Calculated properties

Crystal	Space group	Case	Theory	Remark	Result
BaYAg2	P4/mmm	-	PET-OMAD-S (machine-learned potential)	-	arithmetic mean of the Voigt and Reuss shear moduli 17.48 GPa; E$_{Hill}$ 45.90 GPa; C$_{11}$ 60.21 GPa; C$_{12}$ 31.53 GPa; C$_{13}$ 28.82 GPa; C$_{33}$ 70.02 GPa
Na$_4$Au$_2$AsSb	No. 38	neutral arsenic vacancy, cell size N$_{atoms}$ = 32	DFT-r2SCAN	-	displacement d$_{max}$ of the most displaced host atom 0.171 Å
Pb$_3$Sn$_2$S$_3$TeSe	No. 8	-	DFT-PBEsol	-	enthalpy of formation -0.46 eV/atom
Fr$_2$NaAsBr$_6$	No. 225	(110) surface plane, 15.6-Å-thick slab	DFT-r2SCAN	-	surface energy γ 0.16 J m⁻²
InGa$_2$As$_2$Sb	No. 1	-	DFT-r2SCAN	-	density 5.485 g/cc; average distance from each atom to its closest neighbor 2.516 Å; average distance between Ga and its 4 nearest neighbours 2.538 Å
Ti$_3$TaMo$_8$	No. 71	tungsten incorporated on the molybdenum sublattice (next to 4 Mo, 1 Ta and 3 Ti), on 1 of 24 sublattice sites	PET-OMat-S (machine-learned potential)	-	ΔE$_{sub}$ 0.12 eV
RhAuCuZn	No. 216	(110) surface plane, 10.6-Å-thick slab	r²SCAN+D3(BJ)+SOC	-	surface energy γ 2.01 J m⁻²
YHBrI	No. 160	two-dimensional (2D) nanosheet, 3L	HSEsol	-	calculated energy gap 3.87 eV
Fe$_4$Rh$_4$Ni$_5$	No. 2	neutral iron-on-rhodium antisite, cell size N$_{atoms}$ = 26	DFT-HSE06	-	DOS within ~0.4 eV of E$_F$ 0.312 states/eV per atom; spin polarization P close to the Fermi level -33.80 %; total magnetization of the cell 43.93 Bohr magnetons; largest atomic spin magnetic moment 3.538 Bohr magnetons
Hf$_4$Cu$_4$Sn$_2$Si$_2$As$_3$P	No. 42	-	DFT-HSE06	doubtful: it includes the strain energy of another functional's geometry	enthalpy of formation -0.53 eV/atom
KICl$_2$	No. 194	(11$\bar{2}$0) surface plane, 7.5-Å-thick slab	DFT-PBEsol	-	surface energy γ 0.09 J m⁻²
Li4RuH6	R-3c	neutral Li vacancy (6-fold site), 44-atom cell	DD-RSH-CAM	doubtful	calculated largest energy gap near the Fermi level 2.439 eV
TiAg$_4$	No. 87	(100) surface plane, 9.6-Å-thick slab	vdW-DF-cx	doubtful: it includes the strain energy of another functional's geometry	surface energy γ 2.01 J m⁻²
ZrGe3O8	P2	-	DFT-HSE06	-	volume 9.9 Å^3/atom
NbNiGe	I4/mmm	(001) surface, 6.4 Å film	DFT-r2SCAN	-	vacuum work function 3.72 eV
Rb$_2$NiH$_4$	No. 139	(100) surface plane, 8.8-Å-thick slab	DFT-PBEsol	-	ionisation energy 3.32 eV
CrPt5	P4/mmm	(110) surface, 5.7 Å film	MS1	-	calculated energy gap 0.00 eV
Cd5HgSe5Te	Cm	neutral Se vacancy (site 3 of 5), 36-atom cell, from the pure elements	PET-OMAD-S (machine-learned potential)	-	formation energy E$_f$ 2.01 eV
VOF$_2$	No. 14	nitrogen incorporated on the oxygen sublattice, on 1 of 8 sublattice sites	r²SCAN0	doubtful	calculated largest energy gap near the Fermi level 4.466 eV
SrMgZn	No. 187	(11$\bar{2}$0) surface plane, 12.0-Å-thick slab	DFT (LDA)	doubtful	DOS within ~0.2 eV of E$_F$ 0.736 states/eV per atom
Ga7Al7O12F2	P-1	close pair	DFT-r2SCAN	-	DOS within ~0.4 eV of E$_F$ 0.091 states/eV per atom
FeGa$_2$Al$_6$	No. 189	-	DFT-PBEsol	-	enthalpy of formation -0.14 eV/atom
Ge$_{13}$Si	No. 146	neutral germanium vacancy (site 5 of 5), 42-atom simulation cell, Si-rich chemical potentials	DFT-PBEsol	doubtful	formation energy E$_f$ 2.43 eV
Be$_2$Cu$_4$Sn$_2$PS$_7$	No. 8	pair in the far arrangement	DFT-HSE06	doubtful: it includes the strain energy of another functional's geometry	pair interaction energy E$_{int}$ (negative values indicate attraction) -0.081 eV